DFT results

| formula | symmetry | system | method | result |
|---|---|---|---|---|
| transition state of the gas-phase protolysis Al(CH3CH(CH3)O)(CH3)2 + CH3OH → Al(CH3CH(CH3)O)(CH3O)(CH3) + CH4 | - | via the spin-singlet route | ωB97X-D3(BJ) | magnitude of the imaginary frequency 1288 cm-1; Al-H distance (additional bond between the two reactants) 1.80 Å; Al-H Mayer bond order (additional bond between the two reactants) 0.15; total Hirshfeld charge on the first reactant's atoms -0.02 e |
| HfZrO4 | Pc, no. 7 | Co substitutional on Hf (CoHf), polar orthorhombic phase, Hf and Zr in alternate (001) planes, charge -1, spin 2, about C1 symmetry, nucleus: O with 1 Co at 2.01 Å, 1 Hf at 2.02 Å and 1 Zr at 2.13 Å, 2.01 Å from the atom with the most spin | DD-PBE0 on HSE06 geometries | isotropic ¹⁷O hyperfine coupling a -14.8 MHz; axial ¹⁷O hyperfine coupling b (A∥ = a + 2b) -4.11 MHz; quadrupole coupling eQVzz/h of ¹⁷O -2.17 MHz; net spin on the atom (in its Voronoi cell) 0.124 electrons |